Simulation summary

Within optB88-vdW//rev-vdW-DF2, the reaction CN* → C* + N* on Mo(321) (remark: the same calculation in rev-vdW-DF2 missed its lab check) is found to have a barrier height from the adsorbed reactant to the transition state of 1.10 eV.